{"compound": "Sc₆TeSe₄", "space_group": "C2/m", "method": "MACE-MPA-0 (machine-learned potential)", "E_form [eV/atom]": -1.33}
{"compound": "Ti₂Ge", "space_group": "I4/mcm", "method": "HSE06", "theoretical electronic band gap [eV]": 0.00}
{"compound": "Li8Sn", "space_group": "I4/mmm", "method": "PET-OMat-S (machine-learned potential)", "elastic stiffness c44 [GPa]": 10.96, "Voigt-Reuss-Hill Poisson ratio ν_VRH": 0.319, "polycrystalline longitudinal elastic wave velocity v_l [km s⁻¹]": 4.184, "shear sound speed (polycrystalline) [km s⁻¹]": 2.157, "Debye temperature from elastic wave velocities [K]": 269.7}
{"compound": "V₆GaRh", "space_group": "Pm3̄", "method": "PBEsol", "volume per atom [Å^3/atom]": 13.1}